Calculated properties

normal spinel magnesium gallium oxide / DFT (r2SCAN) / minimum Mg–O interatomic distance 1.97 Å / minimum Ga–O interatomic distance 2.00 Å
K2PdAs2 (Cmcm) / r²SCAN+rVV10 / shortest As–As distance 2.41 Å / minimum Pd–As interatomic distance 2.51 Å / minimum K–Pd interatomic distance 3.28 Å / minimum K–As interatomic distance 3.30 Å
Sn(PF₆)F (P1) / r²SCAN+rVV10 / minimum P–F interatomic distance 1.59 Å / minimum Sn–F interatomic distance 2.14 Å
stenonite (Sr₂Al(CO₃)F₅) / DFT (r2SCAN) / minimum C–O interatomic distance 1.28 Å / minimum Al–F interatomic distance 1.79 Å / minimum Sr–F interatomic distance 2.45 Å
potassium scandium tetrafluoride (C2/m) / DFT (r2SCAN) / minimum Sc–F interatomic distance 1.95 Å / minimum K–F interatomic distance 2.64 Å
Cu(BF₄)F (C2/c) / DFT (r2SCAN) / minimum B–F interatomic distance 1.39 Å / minimum Cu–F interatomic distance 1.84 Å
hexagonal gadolinium(III) hydroxide / DFT (r2SCAN) / minimum O–H interatomic distance 0.96 Å / minimum Gd–O interatomic distance 2.45 Å
LaBiO₄ (P2₁/c) / DFT (r2SCAN) / minimum Bi–O interatomic distance 2.07 Å / minimum La–O interatomic distance 2.39 Å
ZnGa₂SeS₃ (P1) / DFT (r2SCAN) / minimum Ga–S interatomic distance 2.28 Å / minimum Zn–S interatomic distance 2.34 Å / minimum Ga–Se interatomic distance 2.40 Å
SrFeF₆ (R3̄m) / r²SCAN+U / minimum Fe–F interatomic distance 1.85 Å / minimum Sr–F interatomic distance 2.68 Å
Te₂Se (R3m) / r²SCAN+rVV10 / minimum Te–Se interatomic distance 2.84 Å / shortest Te–Te distance 3.00 Å
Ge₃AsP₂ (C2/m) / r²SCAN+rVV10 / minimum Ge–P interatomic distance 2.34 Å / minimum Ge–As interatomic distance 2.44 Å
AgAuGa2O4 (P-6m2) / DFT (r2SCAN) / minimum Ga–O interatomic distance 1.99 Å / minimum Au–O interatomic distance 2.09 Å / minimum Ag–O interatomic distance 2.10 Å
NiSnTeO6 (P-31c) / r²SCAN+U / minimum Te–O interatomic distance 1.93 Å / minimum Ni–O interatomic distance 2.04 Å / minimum Sn–O interatomic distance 2.09 Å
NiPdAu₂O₄ (C2/m) / r²SCAN+U / minimum Au–O interatomic distance 2.02 Å / minimum Pd–O interatomic distance 2.02 Å / minimum Ni–O interatomic distance 2.04 Å
Na2Mg2FeH8 (Pbam) / DFT (r2SCAN) / minimum Fe–H interatomic distance 1.57 Å / minimum Mg–H interatomic distance 1.91 Å / minimum Na–H interatomic distance 2.31 Å
MnRh2S4 (Fd-3m) / DFT (r2SCAN) / minimum Rh–S interatomic distance 2.38 Å / minimum Mn–S interatomic distance 2.40 Å
farringtonite-type cobalt orthophosphate / r²SCAN+U / minimum P–O interatomic distance 1.53 Å / minimum Co–O interatomic distance 1.98 Å
Mg₄V₂O₉ (P3̄c1) / DFT (r2SCAN) / minimum V–O interatomic distance 1.77 Å / minimum Mg–O interatomic distance 1.98 Å
Sc₂Zr₂N₃ (C2/m) / DFT (r2SCAN) / minimum Sc–N interatomic distance 2.20 Å / minimum Zr–N interatomic distance 2.23 Å
SrAu₂(SO₄)₄ (Fddd) / DFT (r2SCAN) / minimum S–O interatomic distance 1.44 Å / minimum Au–O interatomic distance 2.00 Å / minimum Sr–O interatomic distance 2.49 Å
SrRh₂As₂ (P2₁/c) / DFT (r2SCAN) / minimum Rh–As interatomic distance 2.39 Å / minimum Sr–As interatomic distance 3.19 Å
Ba3In2(PO4)4 (P21/c) / DFT (r2SCAN) / minimum P–O interatomic distance 1.52 Å / minimum In–O interatomic distance 2.13 Å / minimum Ba–O interatomic distance 2.63 Å
Cs2TlFeF6 (Fm-3m) / r²SCAN+U / minimum Fe–F interatomic distance 1.95 Å / minimum Tl–F interatomic distance 2.67 Å / minimum Cs–F interatomic distance 3.28 Å